Within HSE06, Zr2TaRh (P4/mmm) is found to have a bulk modulus of 161 GPa.
Within PET-OMat-S (machine-learned potential), HfVGe2 (Imm2) is found to have a bulk modulus of 114 GPa.